First-principles data

r²SCAN+rVV10 predicts that tetragonal TiGeTe (#129) has an E_exf per unit area of 29.2 meV Å⁻², an energy cost per atom of exfoliating a layer of 64 meV per atom, a monolayer DOS at EF of 0.33 per eV per atom, a monolayer work function of 4.93 eV and a layer height h from lowest to highest nucleus of 6.63 Å.